At the r2SCAN+rVV10 level, AlAsTe [Pnma] shows a density of 4.52 g/cc and a cohesive energy of 3.46 eV atom⁻¹.

At the r2SCAN level, the La-Nb-Ir-Be compound La2NbIr3Be12 [P6/mmm, No. 191] shows a density of 8.00 g/cc, an energy relative to competing phases of 40 meV per atom, a cohesive energy of 4.92 eV atom⁻¹ and a density of states at the Fermi level of 0.23 per eV per atom.

According to r2SCAN, Ra6TmAc(BO3)6 [R-3, No. 148] has a density of 6.92 g/cc.

At the r2SCAN level, Hf3ZrC4 [Pm-3m] shows a density of 11.08 g/cc, an energy relative to competing phases of 4 meV per atom, a cohesive energy of 7.97 eV atom⁻¹ and a density of states at the Fermi level of 0.12 per eV per atom.